[HSE06 on r²SCAN geometries] amorphous mixed oxide of indium, gallium and zinc in the atomic proportions 2:1:3, O atom (neighbours Zn at 1.91 Å (which has 4 O), Zn at 1.93 Å (4 O), Zn at 1.96 Å (4 O); 3.11 Å from the defect) at an O vacancy (charge +2; the missing O was bonded to 2 In and 2 Zn; nearest metals Zn at 1.8 Å, In at 2.6 Å, Zn at 2.6 Å, In at 2.7 Å and In at 3.4 Å) (remark: such values missed their lab check; a learned potential made the glass; includes a lasting rearrangement of the glass): quadrupole coupling C_Q of ¹⁷O = 2.30 MHz, field-gradient asymmetry η = 0.41
[LAK on r²SCAN geometries] Ga-Zn-O in the amorphous phase (Ga:Zn at. ratio 5:1), O atom (bonded to 3 Ga; to 2 Ga without the defect; 2.98 Å from the defect) at an O vacancy (charge +2; the missing O was bonded to 3 Ga; nearest metals Ga at 2.1 Å, Ga at 2.6 Å, Ga at 2.7 Å, Ga at 2.9 Å and Ga at 3.8 Å) (remark: such values missed their lab check; a learned potential made the glass; includes a lasting rearrangement of the glass): quadrupole coupling C_Q of ¹⁷O = 5.99 MHz
[PBEsol (partly with r²SCAN force constants) + T-matrix and Boltzmann transport] alpha-Al2O3 (R-3c), Bi on Al's site, charge +2, no free-carrier scattering, 1e20 defects/cm³, averaged over directions (remark: the same calculation in r2SCAN missed its lab check on dopants that give free carriers; the defect's scattering is probably a little low; may not be converged in the phonon mesh): lattice thermal conductivity at 300 K (free paths limited by boundaries to 20 nm) = 10.0 W/(m K), lattice thermal conductivity at 300 K (free paths limited by boundaries to 100 nm) = 14.6 W/(m K), lattice thermal conductivity at 300 K (free paths limited by boundaries to 1000 nm) = 19.6 W/(m K)
[r²SCAN+rVV10] vacancy-compensated Eu-doped Pca2₁ Hf₀.₅Zr₀.₅O₂, Eu on 12.5% of cation sites and vacancies on 3.12% of O sites, unstressed, one Hf₁₄Zr₁₄Eu₄O₆₂ SQS, +P to −P along the lowest unconstrained path located, 32 f.u. switched (remark: not checked against measurements): switching barrier = 69.4 meV per formula unit
[optB88-vdW on rev-vdW-DF2 geometries] bare tetragonal SrTiO3(001), TiO2-ended, ordered monolayer of the carboxylic acid C9H18O2 (R-COOH → RCOO* + H*, R = octyl, H* on a surface anion) (remark: this kind of calculation missed its lab check): packing density with the lowest energy per molecule (out of 3.3 and 4.95) = 3.30 molecules/nm²
[r2SCAN] Si vacancy with added 2 H near the interface of SiO2 on the polar faces of 4H-SiC, interface 1 (SiO₂ on the silicon face, (0001), of 4H-SiC), 0.7 Å into the 4H-SiC (remark: one site in one model; includes a wider rearrangement of the stack; its rebonding leaves an atom further out short of a bond; a broken-symmetry spin state; not checked against measurements): binding energy (positive if bound) relative to 2 free H atoms (charge -1 before and after) = 8.24 eV
[HSE06] tetragonal rutile tin dioxide, substitutional Pd impurity at the Sn site, total spin moment of 0 μB in the 0 charge state and 1 μB in the -1 charge state (remark: from an extrapolated curve; such values missed their lab check): relaxation energy (charge -1, from the geometry of charge 0) = 1.08 eV, Huang Rhys factor (charge -1, from the geometry of charge 0) = 20
[r2SCAN] amorphous Ga-Zn oxide (Ga:Zn = 1:1), O atom (bonded to 2 Ga and 2 Zn; 3.00 Å from the defect) at an O vacancy with one H 2.2 Å away (charge -1; as H on metal; the missing O was bonded to 1 Ga and 3 Zn; the metals nearest to the vacant site are Ga at 1.5 Å, Zn at 1.7 Å, Zn at 1.8 Å, Zn at 2.0 Å and Ga at 3.3 Å) (remark: such values missed their lab check; a learned potential made the glass; metals trap two of the electrons): quadrupole coupling C_Q of ¹⁷O = -2.77 MHz, field-gradient asymmetry η = 0.49
[optB88-vdW//rev-vdW-DF2] dissociation of one N(CH₃)₂ ligand from adsorbed Al(N(CH₃)₂)3, giving Al(N(CH₃)₂)2* and N(CH₃)₂*, on Al-terminated RuAl(100) at an Cl precoverage of 5.0 nm⁻², 1.61 nm² surface supercell (remark: the same calculation in rev-vdW-DF2 missed its lab check on clean surfaces' barriers; the layer rearranges into a higher form than its reference, and a lower one may exist; any barrier to entering the layer is left out): energy of the transition state relative to the gas-phase reactant = -2.13 eV
[r²SCAN+rVV10] bare, unpassivated (1̄11) surface of the monoclinic polymorph of HfO₂, As atom (bonded to 3 H, and to Hf of the surface) of intact adsorbed AsH3, adsorbed at a surface density of 0.76 × 10¹⁴ per cm²: shortest bond length As-H = 1.50 Å, longest bond length As-H = 1.51 Å, bond length As-Hf (to the surface) = 2.97 Å, height above the adsorbate-free surface's top heavy atom = 1.7 Å
[PBEsol on r²SCAN geometries] orthorhombic titanium disilicide (TiSi₂) (No. 63), vacancy-mediated migration of Ag, replacing titanium, paired with a titanium vacancy, with a < c < b (remark: not checked against measurements; an upper bound; activation energies built on it missed their lab check): migration barrier (along [001]) = 4.36 eV, upper bound on the migration barrier (within the (010) plane) = 5.56 eV, top of the highest hop in which the guest moves (above the lowest guest-vacancy pair) = 3.10 eV
[r²SCAN with semicore states] In-Ga-O in the amorphous phase (In:Ga at. ratio 1:1), Ga atom (bonded to 5 O at 1.85 to 2.10 Å), defect-free, melt-quenched sample 7 (remark: such values missed their lab check; a learned potential made the glass): quadrupole coupling C_Q of ⁷¹Ga = -19.2 MHz
[r²SCAN on PBEsol geometries] hexagonal tungsten carbide (WC) (No. 187), randomly placed Ru atoms on W sites, 6% of W sites, equivalent to 2.9 per 100 total lattice sites: density of states at the Fermi level = 0.11 states/(eV atom)
[HSE06 on r²SCAN+rVV10 geometries] h-BN-like AlN with 8.33% Y substitution on the cation sublattice, layers constrained to be planar, on a wurtzite-phase (0001) template at +3% epitaxial strain, single quasirandom Al₄₄Y₄N₄₈ supercell (remark: not checked against measurements): highest filled level relative to the wurtzite film's (aligned at the anions) = 1.05 eV, lowest empty level relative to the wurtzite film's (aligned at the anions) = 0.37 eV
[r²SCAN molecular dynamics] slab of Si(100)-(2×1) with each dimer atom capped by one H and 3.4 caps per nm² subsequently exchanged for I, recoil ejection of I from the surface, 4.355 eV I recoil perpendicular to and away from the surface, outermost site, 1 I–Si surface bond, cell area 1.18 nm², 0 K, one run: greatest force pulling the I back = 2.00 eV/Å, rise of the I at the greatest force = 0.91 Å, angle of its flight from the normal (as the I comes clear) = 23 degrees, kinetic energy of its lateral motion (as the I comes clear) = 0.10 eV, kinetic energy of the slab (as the I comes clear) = 0.51 eV, largest displacement in the slab (as the I comes clear) = 0.27 Å
[rev-vdW-DF2] hfac* + O* → CF₃C(O)CC(CF₃)O* + OH* step on Rh(100), hfac: hexafluoroacetylacetonate (remark: the barrier may be too low, as DFT didn't follow the whole path): C-H distance in the transition state (breaking bond) = 1.58 Å, H-O distance in the transition state (forming bond) = 1.10 Å, magnitude of the transition state's imaginary frequency (rigid slab) = 474 cm-1, net Bader charge on the adsorbate in the transition state = -1.63 e, zero-point correction to the forward barrier = -0.13 eV